Computed values

Task: estimate the DFT-HSE06 result for RbBi2F7 (C2).
Answer: calculated direct band gap 6.84 eV

Task: estimate the r2SCAN+rVV10 result for Cs₂LiCo(CN)₆ (Fm-3m).
Answer: magnetic moment 0.00 Bohr magnetons per atom

Task: estimate the r2SCANh result for Ag2Zn2TeO6 (C2/m).
Answer: formation enthalpy -1.06 eV/atom

Q: What does DFT-r2SCAN give for MgAg₃Al₂ (Immm)?
A: The V/N is 16.6 Å^3/atom.